Q: What does r2SCAN+D3(BJ) give for monoclinic benzene (C$_{6}$H$_{6}$) in P2$_{1}$/c (at 4 GPa) (remark: doubtful)?
A: The direction-averaged hole mass m$_{h}$ (harmonic mean) is 1.780 m_e.

Task: estimate the BEEF-vdW result for Sr2Ca2Sb2S in I4/mmm.
Answer: direction-averaged hole mass m$_{h}$ (harmonic mean) 0.368 m_e

Q: What does SOGGA give for triclinic C$_{10}$F$_{22}$ in P$\bar{1}$ (remark: doubtful)?
A: The direction-averaged hole mass m$_{h}$ (harmonic mean) is 4.638 m_e.

Task: estimate the MS2 result for Rb6OSe2 in P-3m1 (remark: doubtful).
Answer: direction-averaged hole mass m$_{h}$ (harmonic mean) 2.500 m_e

Task: estimate the HSE06 result for orthorhombic Cs$_{3}$NbO$_{4}$ in Imm2 (remark: doubtful).
Answer: direction-averaged hole mass m$_{h}$ (harmonic mean) 5.143 m_e

Q: What does HSE06 give for tetragonal Rb$_{2}$PbF$_{2}$I$_{4}$ in I4/mmm (lattice fixed to that of Cs$_{2}$PbF$_{2}$I$_{4}$) (remark: doubtful)?
A: The direction-averaged hole mass m$_{h}$ (harmonic mean) is 0.878 m_e.

Q: What does r2SCAN give for cubic TaCoSi in F$\bar{4}$3m (remark: doubtful)?
A: The direction-averaged hole mass m$_{h}$ (harmonic mean) is 1.161 m_e.

Task: estimate the AM05 result for tetragonal RbMg$_{4}$Sb$_{3}$ in P4/mmm (under uniaxial strain of -1% in the [001] direction).
Answer: direction-averaged hole mass m$_{h}$ (harmonic mean) 0.532 m_e, ΔE vs. the undeformed cell 0.282 meV/atom and uniaxial stress (+ tensile, − compressive) -0.282 GPa

Task: estimate the r2SCAN+D3(BJ) result for triclinic C$_{4}$H$_{5}$BrAtN$_{3}$ in P$\bar{1}$.
Answer: direction-averaged hole mass m$_{h}$ (harmonic mean) 4.941 m_e

Q: What does HSE06 give for cubic KTaO$_{3}$ in Pm$\bar{3}$m (remark: doubtful)?
A: The direction-averaged hole mass m$_{h}$ (harmonic mean) is 1.428 m_e.

Task: estimate the r2SCAN result for orthorhombic Ba$_{4}$O$_{2}$TeSe in Amm2 (remark: doubtful).
Answer: direction-averaged hole mass m$_{h}$ (harmonic mean) 0.618 m_e

Task: estimate the r2SCAN result for LiAuCl2 in R-3m (remark: doubtful).
Answer: direction-averaged hole mass m$_{h}$ (harmonic mean) 0.972 m_e